| compound | symmetry | case | method | remark | result |
|---|---|---|---|---|---|
| gas-phase protolysis MoO2Br2 + HN(CH3)2 → MoO2(N(CH3)2)Br + HBr | - | - | CCSD(T)//ωB97X-D3(BJ) | the same calculation in ωB97M-V missed its lab check on transition metals' reaction enthalpies | Δ_rH(298 K) 10.5 kJ/mol |
| pyridine adsorbed on amorphous Al2O3 with 7.2 OH per nm² | - | undissociated, 0.90 molecules/nm² | r²SCAN+rVV10 | one small patch, and a learned potential made the glass; the surface is metastable, as it has a lower form | shortest adsorbate–surface N–Al distance 2.04 Å |
| non-crystalline In–Ga–Zn oxide with [In]:[Ga]:[Zn] = 10:1:1 | - | O atom (of a hydroxyl; neighbours Zn at 2.08 Å (which has 4 O), In at 2.18 Å (5 O), In at 2.35 Å (6 O); H at 0.985 Å; 0.99 Å from the defect) at interstitial H (charge +1; as a hydroxyl; nearest metals In at 2.5 Å, In at 2.7 Å, Zn at 2.7 Å, In at 2.9 Å and In at 3.1 Å) | r²SCAN ΔSCF | a learned potential made the glass; without the cell's charged background, about 0.2 eV higher per unit of positive charge | O 1s core-level binding energy shift relative to the O average in the defect-free film 1.90 eV |
| isolated Cu atom dissolved in compacted a-SiO₂ | - | charge state 0, averaged over cells | r²SCAN+rVV10 on r²SCAN geometries | not checked against measurements; the glass is a bond-switching model | barrier to diffuse 10 Å from its lowest-energy site 0.97 eV |
| the reactant complex of the gas-phase reaction Si(CH3)3(OCH3) + B(OH)(OSiH3)2 → Si(CH3)3(OB(OSiH3)2) + CH3OH | - | singlet; second reactant: a molecular model of boron's hydroxyl; surface modeled: silica | ωB97M-V//ωB97X-D3(BJ) | not checked against measurements | enthalpy at 298 K with respect to the infinitely separated reactants -34.4 kJ/mol |
| bare Ru(0001) vs. amorphous Si₃N₄, NH₂ and NH densities 4.3 and 4.3 nm⁻² | - | initial uptake of tricarbonyl(2,3-dimethylbutadiene)ruthenium after the inhibitor aniline (100 Pa; a full layer wherever it stays), precursor pressure of 10 Pa | transition-state theory on r²SCAN+rVV10 (no better than guessing on published processes) | this method missed its lab check on sticking probabilities; first steps on ideal surfaces, not a film's selectivity; one patch of a glass that a learned potential made; the slab has a lower form; this approach missed its lab check on selectivity; uptake on Ru(0001) may be too high | log10 of the uptake rate ratio of Ru(0001) to Si₃N₄ at 150 °C 17.0; log10 of the uptake rate ratio of Ru(0001) to Si₃N₄ at 250 °C 14.6; log10 of the uptake rate ratio of Ru(0001) to Si₃N₄ at 350 °C 12.9 |
| CCCCC* dissociation into CCCC* and C* on the Si-terminated CoSi₂(111) surface | - | - | harmonic transition-state theory on RPBE//rev-vdW-DF2 | the surface itself rearranges; the barrier may be far too high, as the path may not begin at the reactant's lowest pose | log₁₀ of the forward rate constant k_f (s⁻¹) at 200 °C -4.2; log₁₀ of the forward rate constant k_f (s⁻¹) at 300 °C -1.1; log₁₀ of the forward rate constant k_f (s⁻¹) at 400 °C 1.0; log10 k_b (s⁻¹ per site, unit coverages) at 300 °C 9.6 |
| the gas-phase ligand exchange NbF5 + Al(CH3)2Cl → NbClF4 + Al(CH3)2F | - | - | collision-limit rate theory on ωB97M-V//ωB97X-D3(BJ) | not checked against measurements; no saddle was found, and the real rate may be far lower; the pair may be trapped as a complex | decadic logarithm of an upper limit on the probability that a collision results in reaction at 100 °C in the high-pressure limit -0.7; decadic logarithm of an upper limit on the probability that a collision results in reaction at 200 °C in the high-pressure limit -0.5; decadic logarithm of an upper limit on the probability that a collision results in reaction at 300 °C in the high-pressure limit -0.4; decadic logarithm of an upper limit on the probability that a collision results in reaction at 400 °C in the high-pressure limit -0.4 |
| diamond cubic Si | Fd-3m | In on Si's site next to a vacancy of Si, charge -2, spin 1/2, about C2h symmetry, nucleus: In with 6 Si at 2.81 to 2.83 Å, part of the defect, 2.83 Å from the atom with the most spin | HSE06 | the isotropic part lacks core polarization | ¹¹⁵In HFC tensor principal value closest to zero -328 MHz; indium-115 hyperfine tensor eigenvalue with the second-largest absolute value -342 MHz; largest-magnitude principal value of the ¹¹⁵In hyperfine tensor -350 MHz |
| CCN on the (211) surface of rhodium | - | - | rev-vdW-DF2 | - | shortest C-Rh distance (adsorbate C, surface Rh) 1.99 Å; shortest N-Rh distance (adsorbate N, surface Rh) 2.07 Å; d(C–C) in the adsorbate 1.38 Å; carbon–nitrogen bond length in the adsorbate 1.26 Å |
| reaction Pt(MeCp)* → Pt* + (MeCp)* on Pt(111) | - | - | rev-vdW-DF2 | - | Pt-C separation at the saddle point for the dissociating bond 2.47 Å; ν‡ (magnitude of the imaginary frequency, fixed slab) 68 cm-1; net Bader charge of the adsorbate at the transition state 0.08 e; zero-point energy contribution to the forward activation barrier -0.07 eV |
| zinc-blende gallium arsenide | - | W interstitial (Wᵢ), charge state 0, 1×10²⁰ defects per cm³ | PBEsol (partly with r²SCAN force constants) + T-matrix and Boltzmann transport | the same calculation in r2SCAN missed its lab check; from a small supercell, whose images affect the defect strongly; the force constants are rough | lattice thermal conductivity at 300 K with defect scattering from force-constant changes only (defect mass neglected) 17.2 W/m-K |